Computed values

r²SCAN gives a defect pair of antisite C on the Si sublattice and antisite Si on the C sublattice in 4H-carborundum (ground-state structure at each charge state q) (remark: not checked against measurements) a relaxation volume in charge state 0 of 4.9 Å³, a slope of the defect formation energy versus biaxial strain in the (001) plane (tensile positive) for charge state 0 of -123 meV/%, a rate of change of the formation energy with uniaxial-stress tensile strain along [100], q = 0, lowest value over orientations of -52 meV/% and a strain sensitivity of the defect formation energy under [100] uniaxial tensile stress, signed maximum over orientations (q = 0) of -45 meV/%.
r²SCAN gives Ag in an interstitial position in cubic boron nitride (in the most stable geometry along its diffusion pathway) (remark: not checked against measurements) a relaxation volume in charge state 0 of 24.7 Å³.
r²SCAN gives a defect pair of a Cd atom occupying a Ga lattice site and H in an interstitial position in GaN (gallium mononitride) (ground-state structure at each charge state q) (remark: not checked against measurements) a relaxation volume in charge state 0 of 11.2 Å³, a slope of the defect formation energy versus biaxial strain in the (001) plane (tensile positive) for charge state 0 of -197 meV/%, a rate of change of the formation energy with uniaxial-stress tensile strain along [100], q = 0, lowest value over orientations of -92 meV/% and a strain sensitivity of the defect formation energy under [100] uniaxial tensile stress, signed maximum over orientations (q = 0) of -54 meV/%.
HSE gives a defect pair of an Al atom occupying an Y lattice site and a vacancy on the Y sublattice in cubic yttrium sesquioxide (ground-state structure at each charge state q) (remark: an unsure charge correction; not checked against measurements) a ΔV$_{rel}$ (q = -3, E$_F$ = E$_V$) of 5.3 Å³ and a trace of the relaxation volume tensor for q = -3, E$_F$ at the CBM of -8.6 Å³.
GGA-PBEsol predicts that Be in an interstitial position in InP (indium monophosphide) (in the most stable geometry along its diffusion pathway) (remark: a rival form or path lies close; the same calculation in r2SCAN missed its lab check) has a ΔV$_{rel}$ (q = +2, E$_F$ = E$_V$) of 11.4 Å³ and a trace of the relaxation volume tensor for q = +2, E$_F$ at the CBM of 37.1 Å³.
r²SCAN predicts that a defect pair of a La atom occupying a Hf lattice site and a N atom occupying an O lattice site in ferroelectric orthorhombic hafnium(IV) oxide (ground-state structure at each charge state q) (remark: not checked against measurements) has a ΔV$_{rel}$ (q = +1, E$_F$ = E$_V$) of 15.8 Å³ and a trace of the relaxation volume tensor for q = +1, E$_F$ at the CBM of 17.5 Å³.
HSE gives a defect pair of a Na atom occupying a Zn lattice site and a S atom occupying an O lattice site in ZnO (zinc monoxide) (ground-state structure at each charge state q) (remark: not checked against measurements) a ΔV$_{rel}$ (q = +1, E$_F$ = E$_V$) of 18.9 Å³, a trace of the relaxation volume tensor for q = +1, E$_F$ at the CBM of 21.5 Å³, a formation energy shift per percent of tensile biaxial (001) strain, q = +1, at E$_F$ = E$_V$ of -144 meV/%, a strain derivative of the defect formation energy for uniaxial stress along [100] (tensile strain positive), charge state +1, E$_F$ at the VBM, minimum over defect orientations of -88 meV/% and a formation energy change per unit tensile strain under [100] uniaxial stress, highest value over orientations, q = +1, E$_F$ at the valence band maximum of 28 meV/%.
HSE gives a defect pair of a Ge atom occupying an Al lattice site and a Zn atom occupying an Al lattice site in AlN (aluminium nitride) (ground-state structure at each charge state q) (remark: not checked against measurements) a ΔV$_{rel}$ (q = +1, E$_F$ = E$_V$) of 4.6 Å³, a trace of the relaxation volume tensor for q = +1, E$_F$ at the CBM of 11.6 Å³, a formation energy shift per percent of tensile biaxial (001) strain, q = +1, at E$_F$ = E$_V$ of -29 meV/%, a strain derivative of the defect formation energy for uniaxial stress along [100] (tensile strain positive), charge state +1, E$_F$ at the VBM, minimum over defect orientations of -13 meV/% and a formation energy change per unit tensile strain under [100] uniaxial stress, highest value over orientations, q = +1, E$_F$ at the valence band maximum of -8 meV/%.
GGA-PBEsol gives S in an interstitial position in alpha-quartz germanium(IV) oxide (space group P3$_1$21) (in the most stable geometry along its diffusion pathway) (remark: a rival form or path lies close; not checked against measurements) a relaxation volume in charge state 0 of 24.2 Å³.
HSE gives Rh in an interstitial position in GaAs (gallium monoarsenide) (ground-state structure at each charge state q) a ΔV$_{rel}$ (q = +1, E$_F$ = E$_V$) of 9.9 Å³, a trace of the relaxation volume tensor for q = +1, E$_F$ at the CBM of 28.7 Å³, a formation energy shift per percent of tensile biaxial (001) strain, q = +1, at E$_F$ = E$_V$ of -51 meV/% and a slope of defect formation energy vs. tensile strain, uniaxial stress along [110], charge +1, Fermi level at the valence band edge of -25 meV/%.
HSE gives a defect pair of a La atom occupying a Ca lattice site and a vacancy on the F sublattice in CaF$_2$ (calcium difluoride) (space group Fm-3m) (ground-state structure at each charge state q) (remark: not checked against measurements) a relaxation volume in charge state 0 of 13.4 Å³, a slope of the defect formation energy versus biaxial strain in the (001) plane (tensile positive) for charge state 0 of -103 meV/%, a rate of change of the formation energy with uniaxial-stress tensile strain along [110], q = 0, lowest value over orientations of -31 meV/% and a strain sensitivity of the defect formation energy under [110] uniaxial tensile stress, signed maximum over orientations (q = 0) of -23 meV/%.
HSEsol gives a defect pair of a Be atom occupying a Ga lattice site and Li in an interstitial position in monoclinic gallium sesquioxide (ground-state structure at each charge state q) (remark: not checked against measurements) a relaxation volume in charge state 0 of 1.1 Å³, a slope of the defect formation energy versus biaxial strain in the (001) plane (tensile positive) for charge state 0 of 0 meV/% and a ∂E$_{form}$/∂ε for [100] uniaxial loading with free lateral relaxation, tensile strain positive, charge 0 of -90 meV/%.